ωB97M-V/SMD//B3LYP-D4 run on aqueous In–N cleavage intermediate of In(NH2)2(NH3)-NHIn(NH2)2(NH3) (cluster model for InN) with HF as the attacking reagent, 3 further explicit waters, etchant at 1 mol/L, a path on which the metal first binds the new group; at this point: with the bond whole and a new group other than water on the metal finished: Wiberg bond index of the In–N bond to the leaving group = 0.41, q_IAO(central In) = 1.47 e, IAO-derived partial atomic charge on the N being displaced = -1.01 e